tetragonal Zn3AgZr4 (P4/mmm, tetragonal) / r2SCAN / D(E) averaged from about 0.2 eV below to about 0.2 eV above EF 0.501 states/eV per atom
Re2FeSn3 (Cmmm) / HSE06 / D(E) averaged from about 0.2 eV below to about 0.2 eV above EF 0.352 states/eV per atom / spin polarisation near the Fermi level -8.08 % / maximum local spin moment 3.223 μB